| Crystal | Case | Method | Remark | Result |
|---|---|---|---|---|
| amorphous Ta<sub>2</sub>O<sub>5</sub> carrying chemisorbed O-Ru(EtCp)* (from Ru(EtCp)(dmpd) + O-H*, Hdmpd eliminated), 4.7 OH per nm² | reaction Ru(EtCp)* + H2 → RuH* + EtCpH, 1.27 nm² cell | rev-vdW-DF2//r2SCAN+rVV10 | not checked against measurements; a bond of the adsorbed molecule is much longer than in the gas; from a constrained structure, not a true saddle; one patch of a glass that a learned potential made; the precursor's own reaction is doubtful; the slab has a lower form | ΔE‡ (from the adsorbed state) 0.77 eV |
| β-Si3N4(0001) with 6.0 OH and 6.0 NH per nm², carrying the product of O-H* + Mo(PhEt)2 → O-Mo(PhEt)(PhEt·H)* | reaction Mo(PhEt)(PhEt·H)* + H2 → MoH(PhEt)* + PhEt·H2, 1.50 nm² cell | r2SCAN+rVV10 | not checked against measurements; a higher saddle may lie on the way; a lower path may exist; the reference surface relaxed to a lower form; the slab has a lower form; the surface rearranged as it relaxed | ΔE‡ (from the adsorbed state) 1.05 eV; apparent barrier (transition state vs. separated reactants) 0.98 eV |
| amorphous SiO2 with 4.1 OH per nm², carrying the product of O-H* + Mo(MeCp)(CO)2(NO) → O-Mo(CO)2(NO)* + MeCpH | reaction Mo(CO)2(NO)* + H2 → Mo(CO)(NO)(H2)* + CO, 1.45 nm² cell | rev-vdW-DF2//r2SCAN+rVV10 | not checked against measurements; one patch of a glass that a learned potential made; the saddle may be that of another motion; the slab has a lower form | ΔE‡ (from the adsorbed state) 1.67 eV; apparent barrier (transition state vs. separated reactants) 1.42 eV |
| bare TiN(100) | reaction C4H10N* → C4H9N + H* at a full inhibitor layer of butylamine (bound by BuNH2 → C4H10N* + ½ H2; 5.6 per nm²), 1.78 nm² cell | rev-vdW-DF2//r2SCAN+rVV10 | r2SCAN+rVV10 missed its lab check on layers' densities and losses | activation barrier 1.07 eV; reaction energy to the adsorbed products 1.04 eV; ΔE<sub>r</sub> (gaseous product desorbed) 2.20 eV; byproduct desorption energy, E<sub>des</sub> 1.17 eV |
| bare W(110) | reaction Mo(C6H6)2 → C12H11Mo* + H* (by C-H scission) at a full inhibitor layer of aniline (bound by aniline → C6H6N* + ½ H2; 2.7 per nm²), 1.48 nm² cell | optB88-vdW//r2SCAN+rVV10 | not checked against measurements; the inhibitors move aside, over an unknown barrier | ΔE‡ (from the adsorbed state) 1.52 eV |
| Si(110), with one H on each top Si atom | reaction Si-H* + Hf(MeCp)2Me(OMe) → Si-Hf(MeCp)2Me* + MeOH (Hf(MeCp)2Me(OMe) = methoxo(methyl)bis(methylcyclopentadienyl)hafnium), 1.25 nm² cell | ωB97M-V//r2SCAN+rVV10 | r2SCAN+rVV10 missed its lab check on barriers; a lower path may exist; the saddle may be that of another motion | ΔE‡ (from the adsorbed state) 2.23 eV; apparent barrier (transition state vs. separated reactants) 1.52 eV |
| Ge(100)-(2×1) with H-Ge-Ge-H surface dimers (one H per dimer atom) | reaction Ge-H* + SnCl4 → Ge-SnCl3* + HCl, 1.28 nm² cell | HSE06-D3(BJ)//r2SCAN+rVV10 | r2SCAN+rVV10 missed its lab check on barriers; an approximate top, which may be no true saddle | ΔE‡ (from the adsorbed state) 1.15 eV; apparent barrier (transition state vs. separated reactants) 0.51 eV |
| amorphous HfO<sub>2</sub> carrying chemisorbed O-Co(C<sub>5</sub>H<sub>5</sub>)* (from CoCp2 + O-H*, CpH eliminated), 6.7 OH per nm² | reaction Co(C5H5)* + H2 → CoH(C5H5)* + H* (with that H on an atom that held the fragment), 1.19 nm² cell | r2SCAN+rVV10 | not checked against measurements; one patch of a glass that a learned potential made; the precursor's own reaction is doubtful; the reference surface relaxed to a lower form | ΔE‡ (from the adsorbed state) 0.72 eV; apparent barrier (transition state vs. separated reactants) 0.65 eV; reaction energy from the separated reactants to the adsorbed products, with the surface annealed 0.26 eV |
| Mo(110) with a (2×1) overlayer of 0.5 ML O in threefold hollow sites | reaction Hf(NEtMe)4 → C12H31HfN4* + H* (by C-H scission, on the surface's metal atoms; Hf(NEtMe)4 = tetrakis(ethylmethylamido)hafnium), 1.12 nm² cell | optB88-vdW//r2SCAN+rVV10 | r2SCAN+rVV10 missed its lab check on barriers; crowded by its periodic images; other bonds change too | ΔE‡ (from the adsorbed state) 0.35 eV; apparent barrier (transition state vs. separated reactants) -2.33 eV |
| amorphous MoO<sub>3</sub>, OH coverage 4.1 nm⁻² (native MoOx model) | reaction MoCl5 → MoCl4* + Cl* at a full inhibitor layer of bis(dimethylamino)dimethylsilane (bound by SiMe2(NMe2)2 + H* → SiC4H12N* + C2H7N; 2.0 per nm²), 1.46 nm² cell | r2SCAN+rVV10 | not checked against measurements; a structure isn't fully relaxed; an unconfirmed saddle; one patch of a glass that a learned potential made | ΔE‡ (from the adsorbed state) 0.03 eV |
| Si<sub>0.5</sub>Ge<sub>0.5</sub>(100) with OH on each dimer's Si and H on its Ge, on alternate sides of the row | reaction Ge-H* + Ru(EtCp)2 → Ge-Ru(EtCp)* + EtCpH (Ru(EtCp)2 = bis(ethylcyclopentadienyl)ruthenium), 1.22 nm² cell | rev-vdW-DF2//r2SCAN+rVV10 | r2SCAN+rVV10 missed its lab check on barriers; a lower path may exist; crowded by its periodic images; one random arrangement of the alloy | ΔE‡ (from the adsorbed state) 1.90 eV; apparent barrier (transition state vs. separated reactants) 1.00 eV |
| Cl-covered Cu(100) (θ = 0.5 ML, fourfold hollow, c(2×2)) | reaction MoO2Cl2 → MoO2Cl2 (which only trades Cl with the surface, and is left with no bond to it), 1.01 nm² cell | RPBE//r2SCAN+rVV10 | r2SCAN+rVV10 missed its lab check on barriers; a higher saddle may lie on the way; the saddle may be that of another motion | ΔE‡ (from the adsorbed state) 1.20 eV; apparent barrier (transition state vs. separated reactants) 1.50 eV |
| clean Ru(0001) | reaction C4H11OSi* → CH2* + C3H9OSi* at a full inhibitor layer of methoxytrimethylsilane (bound by SiMe3(OMe) → SiC4H11O* + ½ H2; 2.5 per nm²), 1.57 nm² cell | r2SCAN+rVV10 | this method missed its lab check on layers' densities and losses; an unconfirmed saddle; some of the layer's molecules broke further as it was packed | activation barrier 0.18 eV |
| a-Al<sub>2</sub>O<sub>3</sub> with a surface OH coverage of 7.2 per nm² | reaction GeCl4 → GeCl3* + Cl* (with one of the surface's OH pulled off it and onto the Ge, so that the unit has no bond to the surface), 1.11 nm² cell | ωB97M-V//r2SCAN+rVV10 | r2SCAN+rVV10 missed its lab check on barriers; a lower path may exist; includes a surface proton's move; one patch of a glass that a learned potential made; the saddle may be that of another motion; the slab has a lower form | ΔE‡ (from the adsorbed state) 0.93 eV |
| wurtzite CoO(0001) with 5.7 bridging OH per nm² (a model of native cobalt oxide) | reaction Mo(C6H6)2 → Mo(C6H6)* + C6H6, 1.40 nm² cell | optB88-vdW//r2SCAN+rVV10 | r2SCAN+rVV10 missed its lab check on barriers; a lower path may exist; this method nearly closes the oxide's gap | ΔE‡ (from the adsorbed state) 0.80 eV |
| hydroxylated monoclinic ZrO2(-111), with 4.5 bridging OH per nm², carrying the product of O-H* + Ru(cymene)(chd) → O-Ru(cymene)(chd·H)* | reaction Ru(cymene)(chd·H)* + H2 → RuH(cymene)* + chd·H2, 1.33 nm² cell | HSE06-D3(BJ)//r2SCAN+rVV10 | not checked against measurements; a lower path may exist | ΔE‡ (from the adsorbed state) 0.83 eV; apparent barrier (transition state vs. separated reactants) 0.69 eV |